Simulation summary

- a Si dangling bond (backed by three O) near the interface of SiO2 on Si(001), 3.1 Å into the amorphous SiO2 from interface 1, total charge 0, reaction: Si• + H2O → Si-OH + H: DFT-r2SCAN (remark: one path at one site in one model; the bonds that change differ from those named; the released atom ends up bonded, not free; not checked against measurements) energy of the transition state relative to the neutral dangling bond alone and H2O in the gas -0.19 eV, energy of the final state relative to the neutral dangling bond alone and H2O in the gas -1.76 eV